Simulation summary

NbIrSi (space group Pnma), r²SCAN geometry, b < a < c setting by LAK + Boltzmann transport with a constant mean free path (remark: the same calculation in r2SCAN missed its lab check) -> apparent charge-carrier density from the modulus of the mean Hall constant at 295 K 1.67 ×10²² cm⁻³, Hall mobility μH at 295 K per nanometer of mean free path 0.779 cm²/Vs
Lu3Ni2Ge3 (space group Cmcm), r2SCAN-optimized geometry with lattice parameters a < b < c by PBEsol + Boltzmann transport with a constant mean free path (remark: the same calculation in r2SCAN missed its lab check; so anisotropic that a polycrystal's value can lie far from the mean) -> apparent charge-carrier density from the modulus of the mean Hall constant at 295 K 1.38 ×10²² cm⁻³, Hall mobility μH at 295 K per nanometer of mean free path 1.62 cm²/Vs
fcc Ag, geometry optimized at the r²SCAN level by LAK + Boltzmann transport with a constant mean free path (remark: the same calculation in r2SCAN missed its lab check) -> apparent charge-carrier density from the modulus of the mean Hall constant at 295 K 8.51 ×10²² cm⁻³, Hall mobility μH at 295 K per nanometer of mean free path 0.861 cm²/Vs
CoBe12 (space group I4/mmm), r2SCAN structure by LAK + Boltzmann transport with a constant mean free path (remark: the same calculation in r2SCAN missed its lab check) -> apparent charge-carrier density from the modulus of the mean Hall constant at 295 K 3.50 ×10²² cm⁻³, Hall mobility μH at 295 K per nanometer of mean free path 0.887 cm²/Vs
LaB2C2 (space group P4/mbm), geometry optimized at the r²SCAN level by HSE06 + Boltzmann transport with a constant mean free path (remark: the same calculation in r2SCAN missed its lab check) -> apparent charge-carrier density from the modulus of the mean Hall constant at 295 K 2.13 ×10²² cm⁻³, Hall mobility μH at 295 K per nanometer of mean free path 1.74 cm²/Vs
LaCoGe3 (space group I4mm), r2SCAN structure by HSE06 + Boltzmann transport with a constant mean free path (remark: the same calculation in r2SCAN missed its lab check) -> apparent charge-carrier density from the modulus of the mean Hall constant at 295 K 14.7 ×10²² cm⁻³, Hall mobility μH at 295 K per nanometer of mean free path 0.205 cm²/Vs
CsCl-type CaHg (space group Pm-3m), r2SCAN structure by r2SCAN with spin–orbit coupling + Boltzmann transport with a constant mean free path (remark: the same calculation in r2SCAN missed its lab check; the mean Hall coefficient's sign depends on the scattering that is assumed) -> apparent charge-carrier density from the modulus of the mean Hall constant at 295 K 57.3 ×10²² cm⁻³, Hall mobility μH at 295 K per nanometer of mean free path 0.0895 cm²/Vs
Nb5Se4 (space group I4/m), geometry optimized at the r²SCAN level by LAK + Boltzmann transport with a constant mean free path (remark: the same calculation in r2SCAN missed its lab check) -> apparent charge-carrier density from the modulus of the mean Hall constant at 295 K 1.74 ×10²² cm⁻³, Hall mobility μH at 295 K per nanometer of mean free path 1.72 cm²/Vs
MgAg2In (space group Fm-3m), r2SCAN structure by PBEsol + Boltzmann transport with a constant mean free path (remark: the same calculation in r2SCAN missed its lab check; the lattice has imaginary phonons at 295 K in one or more functionals) -> apparent charge-carrier density from the modulus of the mean Hall constant at 295 K 2.77 ×10²² cm⁻³, Hall mobility μH at 295 K per nanometer of mean free path 1.88 cm²/Vs
BaZn2Sn2 (space group P4/nmm), r2SCAN structure by r2SCAN + Boltzmann transport with a constant mean free path (remark: this method missed its lab check; may not be converged; so anisotropic that a polycrystal's value can lie far from the mean) -> apparent charge-carrier density from the modulus of the mean Hall constant at 295 K 0.900 ×10²² cm⁻³, Hall mobility μH at 295 K per nanometer of mean free path 2.91 cm²/Vs
L12 Al3Sc (space group Pm-3m), geometry optimized at the r²SCAN level by HSE06 + Boltzmann transport with a constant mean free path (remark: the same calculation in r2SCAN missed its lab check) -> apparent charge-carrier density from the modulus of the mean Hall constant at 295 K 20.8 ×10²² cm⁻³, Hall mobility μH at 295 K per nanometer of mean free path 0.226 cm²/Vs
RhSe2 (space group Pnma), r2SCAN-relaxed structure, b < c < a by r2SCAN + Boltzmann transport with a constant mean free path (remark: this method missed its lab check; it has a gap, or nearly one, in some functional, so may be no metal; the bands' parts of the mean Hall coefficient nearly cancel, so unequal scattering could change even its sign) -> apparent charge-carrier density from the modulus of the mean Hall constant at 295 K 0.217 ×10²² cm⁻³, Hall mobility μH at 295 K per nanometer of mean free path 2.05 cm²/Vs
Rh2Sb (space group Pnma), r²SCAN geometry, b < a < c setting by r2SCAN with spin–orbit coupling + Boltzmann transport with a constant mean free path (remark: the same calculation in r2SCAN missed its lab check) -> apparent charge-carrier density from the modulus of the mean Hall constant at 295 K 1.38 ×10²² cm⁻³, Hall mobility μH at 295 K per nanometer of mean free path 2.00 cm²/Vs
Ti6Si2B (space group P-62m), r2SCAN structure by r2SCAN + Boltzmann transport with a constant mean free path (remark: this method missed its lab check; so anisotropic that a polycrystal's value can lie far from the mean) -> apparent charge-carrier density from the modulus of the mean Hall constant at 295 K 1.39 ×10²² cm⁻³
TaRuB (space group Pmma), r2SCAN-relaxed structure, b < c < a by r2SCAN + Boltzmann transport with a constant mean free path (remark: this method missed its lab check; so anisotropic that a polycrystal's value can lie far from the mean) -> apparent charge-carrier density from the modulus of the mean Hall constant at 295 K 1.75 ×10²² cm⁻³, Hall mobility μH at 295 K per nanometer of mean free path 2.63 cm²/Vs
AuTe2I (space group Pmma), r2SCAN-relaxed structure, b < c < a by r2SCAN with spin–orbit coupling + Boltzmann transport with a constant mean free path (remark: the same calculation in r2SCAN missed its lab check; without dispersion, so weakly bound layers or chains may lie too far apart; its Fermi surface is small, so slight doping could change this greatly; so anisotropic that a polycrystal's value can lie far from the mean) -> apparent charge-carrier density from the modulus of the mean Hall constant at 295 K 0.0577 ×10²² cm⁻³, Hall mobility μH at 295 K per nanometer of mean free path 6.28 cm²/Vs
HfCuSi (space group Pnma), r²SCAN geometry, b < a < c setting by r2SCAN + Boltzmann transport with a constant mean free path (remark: this method missed its lab check) -> apparent charge-carrier density from the modulus of the mean Hall constant at 295 K 2.33 ×10²² cm⁻³, Hall mobility μH at 295 K per nanometer of mean free path 1.45 cm²/Vs
antiperovskite Sc3SnC, geometry optimized at the r²SCAN level by LAK + Boltzmann transport with a constant mean free path (remark: the same calculation in r2SCAN missed its lab check) -> apparent charge-carrier density from the modulus of the mean Hall constant at 295 K 1.64 ×10²² cm⁻³, Hall mobility μH at 295 K per nanometer of mean free path 1.90 cm²/Vs
Nb2OsB2 (space group P4/mnc), r2SCAN structure by HSE06 + Boltzmann transport with a constant mean free path (remark: the same calculation in r2SCAN missed its lab check) -> apparent charge-carrier density from the modulus of the mean Hall constant at 295 K 3.78 ×10²² cm⁻³, Hall mobility μH at 295 K per nanometer of mean free path 0.834 cm²/Vs
delta-YH2 (space group Fm-3m), r2SCAN structure by LAK + Boltzmann transport with a constant mean free path (remark: the same calculation in r2SCAN missed its lab check) -> apparent charge-carrier density from the modulus of the mean Hall constant at 295 K 48.5 ×10²² cm⁻³, Hall mobility μH at 295 K per nanometer of mean free path 0.0855 cm²/Vs
ScNiGa2 (space group Cmcm), r2SCAN structure, axes a < c < b by LAK + Boltzmann transport with a constant mean free path (remark: the same calculation in r2SCAN missed its lab check) -> apparent charge-carrier density from the modulus of the mean Hall constant at 295 K 1.85 ×10²² cm⁻³, Hall mobility μH at 295 K per nanometer of mean free path 2.17 cm²/Vs
AgO (space group P42/mmc), r2SCAN structure by PBEsol + Boltzmann transport with a constant mean free path (remark: the same calculation in r2SCAN missed its lab check) -> apparent charge-carrier density from the modulus of the mean Hall constant at 295 K 6.96 ×10²² cm⁻³, Hall mobility μH at 295 K per nanometer of mean free path 0.521 cm²/Vs
HfNi2Si2 (space group I4/mmm), r2SCAN structure by r2SCAN with spin–orbit coupling + Boltzmann transport with a constant mean free path (remark: the same calculation in r2SCAN missed its lab check) -> apparent charge-carrier density from the modulus of the mean Hall constant at 295 K 8.40 ×10²² cm⁻³, Hall mobility μH at 295 K per nanometer of mean free path 0.759 cm²/Vs
AuTe2Cl (space group Cmcm), r²SCAN meta-GGA geometry, axes labelled b, c, a from longest to shortest by PBEsol + Boltzmann transport with a constant mean free path (remark: the same calculation in r2SCAN missed its lab check; without dispersion, so weakly bound layers or chains may lie too far apart; its Fermi surface is small, so slight doping could change this greatly; so anisotropic that a polycrystal's value can lie far from the mean; numerically unsure, as it hardly conducts in one direction) -> apparent charge-carrier density from the modulus of the mean Hall constant at 295 K 0.0420 ×10²² cm⁻³
CaCu (space group P21/m), r²SCAN geometry, b < a < c setting by PBEsol + Boltzmann transport with a constant mean free path (remark: the same calculation in r2SCAN missed its lab check; so anisotropic that a polycrystal's value can lie far from the mean) -> apparent charge-carrier density from the modulus of the mean Hall constant at 295 K 1.80 ×10²² cm⁻³, Hall mobility μH at 295 K per nanometer of mean free path 1.87 cm²/Vs
SrNiIn4 (space group Cmcm), r2SCAN structure, axes a < c < b by PBEsol + Boltzmann transport with a constant mean free path (remark: the same calculation in r2SCAN missed its lab check) -> apparent charge-carrier density from the modulus of the mean Hall constant at 295 K 16.8 ×10²² cm⁻³, Hall mobility μH at 295 K per nanometer of mean free path 0.230 cm²/Vs
Cu5As2 (space group Ibam), DFT-r2SCAN optimised structure, c0 < a0 < b0 by PBEsol + Boltzmann transport with a constant mean free path (remark: the same calculation in r2SCAN missed its lab check) -> apparent charge-carrier density from the modulus of the mean Hall constant at 295 K 5.53 ×10²² cm⁻³, Hall mobility μH at 295 K per nanometer of mean free path 0.848 cm²/Vs
LuNi2 Laves phase (space group Fd-3m), geometry optimized at the r²SCAN level by LAK + Boltzmann transport with a constant mean free path (remark: the same calculation in r2SCAN missed its lab check) -> apparent charge-carrier density from the modulus of the mean Hall constant at 295 K 3.48 ×10²² cm⁻³, Hall mobility μH at 295 K per nanometer of mean free path 1.29 cm²/Vs
CaCu4P2 (space group P42/mnm), r2SCAN structure by HSE06 + Boltzmann transport with a constant mean free path (remark: the same calculation in r2SCAN missed its lab check; so anisotropic that a polycrystal's value can lie far from the mean) -> apparent charge-carrier density from the modulus of the mean Hall constant at 295 K 1.76 ×10²² cm⁻³, Hall mobility μH at 295 K per nanometer of mean free path 0.965 cm²/Vs
BaPtSi (space group P213), geometry optimized at the r²SCAN level by PBEsol + Boltzmann transport with a constant mean free path (remark: the same calculation in r2SCAN missed its lab check) -> apparent charge-carrier density from the modulus of the mean Hall constant at 295 K 0.452 ×10²² cm⁻³, Hall mobility μH at 295 K per nanometer of mean free path 3.19 cm²/Vs
C11b MoSi2, geometry optimized at the r²SCAN level by r2SCAN + Boltzmann transport with a constant mean free path (remark: this method missed its lab check; the bands' parts of the mean Hall coefficient nearly cancel, so unequal scattering could change even its sign) -> apparent charge-carrier density from the modulus of the mean Hall constant at 295 K 1.18 ×10²² cm⁻³, Hall mobility μH at 295 K per nanometer of mean free path 0.902 cm²/Vs
LaPd (space group Cmcm), r2SCAN structure, axes a < c < b by PBEsol + Boltzmann transport with a constant mean free path (remark: the same calculation in r2SCAN missed its lab check) -> apparent charge-carrier density from the modulus of the mean Hall constant at 295 K 18.8 ×10²² cm⁻³, Hall mobility μH at 295 K per nanometer of mean free path 0.266 cm²/Vs